Simulation summary

crystal, symmetry, method, result
orthorhombic Sn5Ca3, "Cmcm, no. 63", r²SCAN, nearest neighbours (Sn–Sn) 3.02 Å; nearest neighbours (Ca–Sn) 3.17 Å
TiPt2Zn2, C2/m, r²SCAN, quadrupole coupling size (Zn) 7.48 MHz; highest NQR line (Zn) 2.24 MHz
C16H17N3O4, P-1, r2SCAN + spin-orbit coupling, valence spin splitting 0.00 meV; valence spin splitting coefficient α 0.00 eV Å; conduction spin splitting 0.00 meV; conduction spin splitting coefficient α 0.00 eV Å
cubic ZnPtPdMg, "F-43m, no. 216", r²SCAN, unscreened plasma energy of free electrons 6.95 eV; lowest plasmon 15.49 eV; plasmonic quality −ε1/ε2 at 633 nm 0.76; sunlight absorbed by an opaque piece 29 %; daylight through a 10 nm film 36 %; mean interband ε2 from 800 to 2500 nm 25